reaction Mo((CH3)3CN)2(N(CH3)2)2(g) + 2 SiH4(g) → MoSi2(s) + 2 (CH3)3CNH2(g) + 2 CH3NCH2(g) + 3 H2(g) / r2SCAN+rVV10//rev-vdW-DF2 (remark: this method missed its lab check, putting depositions too far uphill) / electronic contribution to the reaction energy -1.00 eV / Gibbs reaction energy at 200 °C, all gases at 1 bar each -3.53 eV / Gibbs reaction energy at 300 °C, all gases at 1 bar each -4.04 eV / Gibbs reaction energy at 400 °C, all gases at 1 bar each -4.56 eV
α-GaN, Tc on Ga's site, charge +2, spin 1, about C3v symmetry, nucleus: N with 1 Tc at 1.92 Å and 3 Ga at 2.03 Å, 1.92 Å from the atom with the most spin / DFT-HSE06 / nitrogen-14 hyperfine interaction tensor eigenvalue closest to zero 0.85 MHz / intermediate-magnitude principal value of the ¹⁴N hyperfine tensor 0.85 MHz / ¹⁴N HFC tensor principal value of greatest magnitude -4.43 MHz / core spin-polarisation contribution to the ¹⁴N Fermi contact term -1.98 MHz
ZB GaAs, Si incorporated on the Ga sublattice paired with a vacancy on the As sublattice (Si_Ga–V_As), charge +1, spin 1/2, about Cs symmetry, nucleus: As with 4 Ga at 2.44 to 2.50 Å, 6.13 Å from the atom with the most spin, mean of 2 alike / PBEsol on HSE06 geometries (remark: this charge is never the stable one) / arsenic-75 quadrupolar coupling constant C_Q 28.9 MHz / spin density integrated over the atom's Voronoi cell 0.031 electrons
lone Ni ad-atom on Pt(111) / DFT-PBEsol (remark: the same calculation in r2SCAN+rVV10 missed its lab check on barriers) / E_d (hopping, easiest direction) 0.251 eV
polar orthorhombic (Pca21) Hf₀.₅Zr₀.₅O₂ with Sr on 3.12% of the cation sites and compensating vacancies on 1.56% of the O sites, (001) film, +2% biaxial strain, Zr₁₆Hf₁₅SrO₆₃ SQS cell, homogeneous polarization switching with polar and spacer layers interchanged / r2SCAN+rVV10 (remark: not checked against measurements) / energy of the switched state referenced to the as-built state, dopants staying on the same sites 11.8 meV per formula unit / P_s = ΔP/2 along the c axis 41.9 μC cm⁻²
a Si dangling bond (backed by three N) with added S near the interface of Si3N4 on the polar faces of GaN, 1.0 Å into the amorphous Si3N4 from interface 2, the N face, (000-1), of GaN against Si3N4 / TASK (remark: one site in one model; a lower structure may be missing; the passivant also bonds to other atoms; its rebonding leaves an atom further out short of a bond; involves a charge at which the stack's own anions bond to each other; the same calculation in HSE06 missed its lab check) / +1/-1 trap level above the GaN valence band edge 1.47 eV
SiO₂ on (110) silicon, Si dangling bond (backed by three Si, a centre of the Pb family) near the interface, 0.9 Å into the Si from interface 1, total charge 0, reaction: Si• + H2S → Si-SH + H / r2SCAN + transition-state theory with a kT/h prefactor (remark: one path at one site in one model; the bonds that change differ from those named; the released atom ends up bonded, not free; the products have a lower arrangement; not checked against measurements) / decadic logarithm of the ZPVE-corrected rate constant of the reverse reaction in s⁻¹ at 125 °C 7.1 / decadic logarithm of the ZPVE-corrected rate constant of the reverse reaction in s⁻¹ at 400 °C 9.7
SiHF* → SiH* + F* on the Ni/Si-terminated NiSi(010) surface (lattice parameters b < a < c) / harmonic transition-state theory on optB88-vdW//rev-vdW-DF2 (remark: the same calculation in rev-vdW-DF2 missed its lab check on barriers; the barrier may be far too high, as the top wasn't joined to the reactant; no saddle, as the path falls straight to the products) / base-10 logarithm of the forward reaction rate constant in s⁻¹ at 200 °C 8.3 / base-10 logarithm of the forward reaction rate constant in s⁻¹ at 300 °C 9.1 / base-10 logarithm of the forward reaction rate constant in s⁻¹ at 400 °C 9.6 / base-10 logarithm of the per-site reverse rate constant in s⁻¹ at 300 °C and unit coverages 7.1
hydroxylated MgO(111), with 13.1 bridging OH per nm², band of the antisymmetric Si-C stretch of CH3 bonded to Si (mixed with the rock of CH3 bonded to Si; one mode per cell) at the reacting site after the step O-H* + SiMe3(NMe2) → O-SiMe3* + HNMe2, 0.9 nm² cell / r2SCAN+rVV10 (remark: the product may have lower forms) / band composition (share of the assigned motion) 71 %
α-Ge, single vacancy paired with a H interstitial (V_Ge–Hᵢ), ground-state structure at each charge state q / DFT-HSE06 (remark: the spin is unsure) / ε(-1/-2) − E_v 0.45 eV / pressure coefficient of the energy separation from the VBM up to the (-1/-2) level -2 meV/GPa / pressure coefficient of the energy separation from the (-1/-2) level up to the CBM 54 meV/GPa
Ca/Mo co-doped tetragonal ZrO₂ (P42/nmc) with 6.25% Ca and 6.25% Mo on the cation sites, fully relaxed, single Zr₂₈Ca₂Mo₂O₆₄ SQS / r2SCAN+rVV10 / effective number of nearest neighbors of O 3.1 / mean interatomic distance from O to its bonded neighbors 2.112 angstrom
F interstitial in amorphous In-Ga-Zn-O (In:Ga:Zn = 1:4:1), site where it relaxes to a fluoride ion in the -1 charge state, F coordinated to Ga (1.83 Å) and Zn (2.46 Å), Fermi level at the CBM, relative to ½F₂ / HISS (remark: a learned potential made the glass; not checked against measurements; one site in one model) / defect formation energy, q = -1 -4.68 eV
silicon dangling bond backed by one germanium, one oxygen and one silicon atom near the interface of HfO₂/SiO₂ on Si₀.₅Ge₀.₅(001) strained to the silicon lattice, 0.7 Å into the Si0.5Ge0.5 from interface 1, the upper (001) face of Si0.5Ge0.5 against SiO2, total charge 0, reaction: Si-H → bare Si + H in a nearby bond / DFT-r2SCAN (remark: one path at one site in one model; only H's modes are counted; the same calculation in HSE06 missed its lab check) / ΔZPE of the forward barrier for H -0.077 eV / forward-barrier shift from zero-point motion with deuterium -0.054 eV / zero-point vibrational energy correction to the reverse activation barrier, ordinary hydrogen (¹H) -0.056 eV / zero-point vibrational energy correction to the reverse activation barrier, deuterium isotope -0.040 eV / ZPE correction to the reaction energy (H) -0.021 eV / ΔE_ZPE (reaction, D) -0.015 eV
GeSe glass, reaction Ge-Ge + H2 → Ge-H + H-Ge of one molecule with one Ge-Ge bond, at one 2.5 Å bond picked for a low product, with the attacked Ge bonded to 3 Se and 1 Ge, and the leaving Ge to 4 Ge at angles of 82°, 107° and 112° to the bond / rev-vdW-DF2 on r2SCAN+rVV10 geometries (remark: the same calculation in r2SCAN+rVV10 missed its lab check on reaction energies; a learned potential made the glass) / energy of the product minus that of the free molecule plus the empty glass 0.40 eV
vtms adsorbed on Al/Cu-terminated θ-CuAl2(101), vtms: vinyltrimethylsilane, SiC5H12 / detailed balance with unit sticking on rev-vdW-DF2 (remark: this method missed its lab check on binding energies) / log10(k_des/s⁻¹) at 200 °C 8.9 / log10(k_des/s⁻¹) at 300 °C 10.5 / log10(k_des/s⁻¹) at 400 °C 11.5
ordered Hf₀.₅Zr₀.₅O₂ (Pc, monoclinic), F incorporated on the O sublattice paired with Y incorporated on the Hf sublattice (F_O–Y_Hf), polar orthorhombic phase, Hf and Zr in alternate (001) planes, charge +1, spin 1/2, on the O site with 2 Hf and 1 Zr at a mean 2.11 Å, about C1 symmetry, nucleus: O with 2 Zr at 2.05 to 2.35 Å, 1 Hf at 2.14 Å and 1 O at 2.35 Å, 2.35 Å from the atom with the most spin / DD-PBE0 on HSE06 geometries (remark: a lower, rearranged state exists) / isotropic ¹⁷O HFCC -36.5 MHz / anisotropic ¹⁷O hyperfine coupling constant b (A∥ = a + 2b) -52.2 MHz / eQV_zz/h at the ¹⁷O nucleus -5.26 MHz / spin density integrated over the atom's Voronoi cell 0.322 electrons
β-Ga₂O₃ (C2/m, monoclinic), Ca incorporated on the Ga sublattice paired with Ti incorporated on the Ga sublattice (Ca_Ga–Ti_Ga), charge +1, spin 1/2, on the Ga site with 6 O at a mean 2.00 Å and the Ga site with 6 O at a mean 2.00 Å, about C1 symmetry, nucleus: Ga with 6 O at 1.94 to 2.08 Å, 4.39 Å from the atom with the most spin / PBEsol on HSE06 geometries (remark: the isotropic part lacks core polarization) / gallium-69 contact hyperfine constant -11.7 MHz / Ga-69 dipolar hyperfine constant A_dip (A∥ = A_iso + 2A_dip) 0.73 MHz
monoclinic ZrO2 (P21/c), Ti on Zr's site next to Y on Zr's site, charge 0, spin 1/2, about C1 symmetry, nucleus: Ti with 6 O at 1.85 to 2.14 Å, part of the defect, 2.85 Å from the atom with the most spin / r2SCAN on HSE06 geometries (remark: transition-metal guests' couplings missed their lab check; a lower, rearranged state exists; in a test radical the isotropic part was over 25% off the all-electron value) / isotropic hyperfine parameter a for ⁴⁷Ti 1.57 MHz / ⁴⁷Ti anisotropic hyperfine coupling b (A∥ = a + 2b) 0.07 MHz
indium zinc oxide (amorphous, 1 In per 5 Zn), Zn atom (bonded to 4 O; 2.66 Å from the defect) at an O vacancy holding one H (charge -1; as H on metal; the missing O was bonded to 2 In and 2 Zn; nearest metals Zn at 1.8 Å, In at 2.3 Å, In at 2.4 Å, Zn at 2.7 Å and Zn at 3.6 Å) / LAK on r2SCAN geometries (remark: such values missed their lab check; a learned potential made the glass; it may ionize in a larger cell; metals trap two of the electrons, and in HSE06 such forms are almost never as stable as charge +1; the sign means little, as η is near 1) / ⁶⁷Zn NQCC (C_Q) 28.2 MHz
β-Si₃N₄, Nb incorporated on the Si sublattice (Nb_Si), charge -1, spin 1, about Cs symmetry, nucleus: N with 2 Si at 1.66 to 1.67 Å and 1 Nb at 2.02 Å, 2.02 Å from the atom with the most spin, mean of 2 alike / PBEsol on HSE06 geometries / ¹⁴N Fermi contact hyperfine constant -1.80 MHz / ¹⁴N dipolar HFCC A_dip (A∥ = A_iso + 2A_dip) 1.29 MHz / C_Q(¹⁴N) 1.10 MHz / spin density integrated over the atom's Voronoi cell 0.098 electrons
bare W(110), surface W atom (bonded to 10 W, and to Ta of the adsorbate; 0.1 Å below the adsorbate-free surface's top heavy atom) beside intact adsorbed TaCl5, coverage 0.88 per nm² / r2SCAN ΔSCF on r2SCAN+rVV10 geometries (remark: its lab check passed, but had no case like this; partly dissociated, with a bond stretched by over 18%; at best metastable, as a reacted form is lower) / W 4f7/2 core-level binding energy relative to E_F (calibrated against one experimental peak) 30.76 eV / W 4f7/2 BE shift from the substrate signal -0.63 eV / W 4f7/2 core-level shift excluding final-state screening, relative to the same line of the substrate -0.58 eV / ΔBE_final(W 4f7/2) vs. substrate peak -0.05 eV
amorphous In-Ga-Zn oxide (In:Ga:Zn = 3:2:1), O atom (bonded to 1 In and 2 Ga; 3.00 Å from the defect) at interstitial H (charge -1; as a hydroxyl; nearest metals Ga at 2.5 Å, In at 2.6 Å, Zn at 2.6 Å, Zn at 3.0 Å and In at 3.1 Å) / LAK on r2SCAN geometries (remark: such values missed their lab check; a learned potential made the glass; it may ionize in a larger cell; metals trap two of the electrons, and in HSE06 such forms are almost never as stable as charge +1; includes a lasting rearrangement of the glass; the sign means little, as η is near 1) / ¹⁷O quadrupole coupling constant (C_Q) -3.94 MHz
amorphous In-Ga-Zn oxide (In:Ga:Zn = 1:3:2), Ga atom (bonded to 4 O; 3.76 Å from the defect) at interstitial H (charge -1; as H on metal; nearest metals Ga at 1.8 Å, In at 1.9 Å, Ga at 3.1 Å, Ga at 3.3 Å and Ga at 3.3 Å) / HSE06 on r2SCAN geometries (remark: such values missed their lab check; a learned potential made the glass; usually not the lowest form at this charge; includes a lasting rearrangement of the glass) / nuclear quadrupole coupling constant C_Q of ⁷¹Ga -17.1 MHz
clean Si(111) 2×2 adatom reconstruction, band of the antisymmetric Sn-H stretch of SnH3 bonded to Si (2 modes per cell) at the reacting site after the step SnH4(g) → SnH3* + H* (at an adatom and the nearest rest atom (bare Si and bare Si)), cell area 1.5 nm² / DFT-PBEsol (remark: not checked against measurements; the product may have lower forms) / I_IR per cell (E ⊥ surface) 0.1 km/mol
bismuth in place of an palladium atom in amorphous Pd₈₀Si₂₀, averaged over sites / PBEsol on r2SCAN geometries (remark: the same calculation in r2SCAN missed its lab check; a learned potential made the glass; some hops differ from the host atom's; sites were chosen for an easy hop of the host's atom) / excess activation energy of vacancy-mediated hopping over Pd's own (hop barrier difference less vacancy binding) -0.50 eV
amorphous 2:1:2 indium-gallium-zinc oxide, O atom (bonded to 1 In, 2 Ga and 1 Zn; 2.93 Å from the defect) at an O vacancy holding two H (charge +2; as one H on metal and a hydroxyl; the missing O was bonded to 1 In, 1 Ga and 1 Zn; nearest metals Ga at 1.7 Å, In at 2.3 Å, Zn at 2.4 Å, In at 3.3 Å and Zn at 3.4 Å) / HSE06 on r2SCAN geometries (remark: such values missed their lab check; a learned potential made the glass) / ¹⁷O quadrupole coupling constant (C_Q) 1.51 MHz
Co at the Σ3 (112)[1-10] symmetric tilt grain boundary in fcc Cu, substituting for Cu, 6.39 solute atoms per nm² / PBEsol + Landauer transport (remark: the same calculation in r2SCAN missed its lab check on pure metals' clean boundaries; the solute hardly binds there; the solute's site lies off the boundary plane; the functionals differ widely on the added resistance; what a magnetic solute adds depends strongly on the functional; may not be converged) / RA_doped − RA_clean 0.24 fΩ m² / RA 0.344 fΩ m² / mean electron reflectivity 28.0 % / specific Landauer conductance (per unit area) 0.8130 ×10¹⁵ S/m²
bare Co(0001), Si atom (in SiH3; bonded to 3 H, and to 3 Co of the surface) of the adsorbed product of the step SiH3(NiPr2) → SiH3* + NiPr2*, coverage 1.19 per nm² / r2SCAN ΔSCF on r2SCAN+rVV10 geometries (remark: not checked against measurements; the product may have lower forms) / Si 2p3/2 CLS (reference: Si bonded to 3 H and N in SiH₃(NiPr₂) gas, WF of the adsorbate-free surface added) -1.74 eV / initial-state part of the Si 2p3/2 shift (relative to Si bonded to 3 H and N in gaseous SiH3(NiPr2), after adding the adsorbate-free surface's work function) 1.58 eV / final-state (screening) part of the Si 2p3/2 shift (relative to Si bonded to 3 H and N in gaseous SiH3(NiPr2), after adding the adsorbate-free surface's work function) -3.32 eV
surface reaction SiH₃Cl(ads) → SiH₂Cl(ads) + H(ads) on Co/Si-terminated CoSi(100) initially covered with PF₃ at 4.3 per nm², surface cell area 1.17 nm² / rev-vdW-DF2 / d_TS(Si-H), breaking bond 2.18 angstrom / ν‡ (magnitude of the imaginary frequency, fixed slab) 356 cm-1 / net charge on the adsorbate at the saddle point (Bader partitioning) 0.00 e / ZPE correction to the forward barrier -0.05 eV
bare Pd(111), reaction TiCl4 → TiCl3* + Cl* (dissociative adsorption), 1.05 nm² cell / r2SCAN+rVV10 (remark: r2SCAN+rVV10's magnetism here may be an artefact) / ZPE shift of the forward reaction barrier, from the adsorbed state -0.01 eV / ZPE contribution to the saddle-point energy relative to the separated reactants -0.02 eV / zero-point correction to E_ads before reaction 0.00 eV / ΔZPE of reaction (separated reactants → product) -0.01 eV
indium zinc oxide (amorphous, 5 In per 1 Zn), O atom (bonded to 4 In; 3.34 Å from the defect) at an O vacancy with one H 2.3 Å away (charge -1; as H on metal; the missing O was bonded to 1 In and 2 Zn; the metals nearest to the vacant site are Zn at 1.5 Å, Zn at 1.6 Å, In at 1.8 Å, In at 3.0 Å and In at 3.7 Å) / LAK on r2SCAN geometries (remark: such values missed their lab check; a learned potential made the glass; it may ionize in a larger cell; metals trap two of the electrons, and in HSE06 such forms are almost never as stable as charge +1) / ¹⁷O quadrupole coupling constant (C_Q) 1.89 MHz
La-doped antipolar orthorhombic Pbca HfO₂ with 6.25% La on the cation sites and 1.56% charge-compensating O vacancies on the O sites, polar-phase (111) in-plane lattice, ε_∥ = +3%, this phase in its lowest-energy epitaxial orientation, single quasirandom Hf₃₀La₂O₆₃ supercell / HSE06 on r2SCAN+rVV10 geometries (remark: not checked against measurements) / energy of the highest filled state with respect to the polar Pca2_1 film's, with the anions as the alignment reference -0.01 eV / CBO with respect to the polar Pca21 film, aligned at the anions 0.61 eV